Simulation summary

Task: estimate the r2SCAN result for barium silver germanide (Ba₃Ag₄Ge₄) in Immm.
Answer: wavelength (dip in reflectance) 510 nm and reflectance (dip in reflectance) 35 %

Q: What does r2SCAN shifted to the HSE06 gap give for Ca₁₀Al₆Si₁₃N₃₀ in P1?
A: The refractive index at 589 nm (at 35° from a) is 2.09, the refractive index at 589 nm (at 35° from b) is 2.09 and the refractive index at 589 nm (perpendicular to the ab plane) is 2.12.

Q: What does r2SCAN+rVV10 give for Sr₃OSe₂ in C2/c?
A: The mean Bader charge (Sr) is 1.51 e, the mean Bader charge (O) is -1.50 e and the mean Bader charge (Se) is -1.51 e.

Task: estimate the r2SCAN result for calcium palladium arsenide (CaPd₄As₂) in P4₂/mnm.
Answer: interband ε2 (3 eV) 7.9 and interband ε2 (5 eV) 5.4